Within r²SCAN+rVV10, the reaction C5H13O2Si* + H2O → C5H14O3Si + H* at a full inhibitor layer of trimethoxy(propyl)silane (bound by Si(nPr)(OMe)3 + H* → SiC5H13O2* + CH4O; 1.8 per nm²) on TiN(111), with a full layer of O in the places of the next N, and H on one O in three (1.62 nm² cell) (remark: other bonds change too) is found to have a length of the new H-O bond in the product (shorter of two) of 0.96 Å and a length of the new H-O bond in the product (longer of two) of 0.98 Å.